DFT results

Crystal & Symmetry & Case & Theory & Remark & Result \\
\hline
tetragonal CaPt$_5$As & P4/mmm, tetragonal & - & DFT (r2SCAN) & - & volume per atom 16.8 Å^3/atom \\
rhombohedral Sc$_3$Pd$_4$ & R$\bar{3}$, rhombohedral & (14$\bar{5}$0) facet & RPBE & on (14−50), C next to Pd, O to Sc & RPBE energy barrier for CO$_2$ dissociation from the molecularly adsorbed state 0.60 eV; RPBE dissociative adsorption energy of CO$_2$ (adjacent fragments) -1.94 eV \\
triclinic Zr$_{12}$Si$_3$O$_{28}$(PO$_4$)F & P1, triclinic & nonmagnetic calculation & DFT (r2SCAN) & - & ρ 5.54 g/cc; cohesive energy (E$_{coh}$) 7.07 eV per atom \\
triclinic Ag$_2$HgSiSe$_3$S & P1, triclinic & - & hybrid DFT (HSE06) & - & computed band gap 1.69 eV \\